Calculated properties

strained cells' levels (r2SCAN, without spin-orbit coupling) gives orthorhombic PdSeS in No. 19 a conduction-band deformation potential of 2.5 eV.
r2SCAN predicts that hexagonal TiBaSi3O9(11-20) surface in No. 188 has a surface energy of 1.5 J/m^2.